BiF$_6$LiNi in P4$_2$nm | r²SCAN+U | E$_{form}$: -2.58 eV atom⁻¹
RbAsCl6 in F-43m | r²SCAN+rVV10 | E$_{form}$: -1.11 eV atom⁻¹
BaSn$_4$Zn in Cmcm | r²SCAN | E$_{form}$: -0.26 eV atom⁻¹
C$_3$Cu$_3$Sc$_2$V$_4$ in C2/c | r²SCAN | E$_{form}$: -0.45 eV atom⁻¹
Cl$_3$RhSe$_6$ in R$\bar{3}$c | r²SCAN+rVV10 | E$_{form}$: -0.41 eV atom⁻¹
Na$_3$PuRh$_2$S$_6$ in C2/m | r²SCAN | E$_{form}$: -1.23 eV atom⁻¹
Pt1 Rh1 Sc2 in P4/mmm, No. 123 | r²SCAN | E$_{form}$: -1.18 eV atom⁻¹
Ce$_2$CsCuS$_3$Se in Cmcm | r²SCAN+rVV10 | E$_{form}$: -1.88 eV atom⁻¹